Computed values

amorphous 3:1:1 indium-gallium-zinc oxide, O atom (bonded to 3 In and 1 Ga at 2.05 to 2.32 Å), melt-quench model no. 5, without defects / r2SCAN (remark: such values missed their lab check; a learned potential made the glass; the sign means little, as η is near 1) / NQCC C_Q for ¹⁷O 2.74 MHz / quadrupolar asymmetry parameter ηQ 0.91
α-cristobalite SiO2(101) slab with 4.9 single Si–OH groups per square nanometer of surface, reaction O-H* + SiMe(OMe)3 + H2O → O-SiMe(OMe)2* + MeOH + H2O (first ligand exchange), cell area 1.63 nm² / transition-state theory on RPBE//r2SCAN+rVV10 (remark: r2SCAN+rVV10 missed its lab check on barriers) / log10 of the rate constant (s⁻¹) for reaction from the adsorbed state at 100 °C -9.6 / log10 of the rate constant (s⁻¹) for reaction from the adsorbed state at 200 °C -5.3 / log10 of the rate constant (s⁻¹) for reaction from the adsorbed state at 300 °C -2.5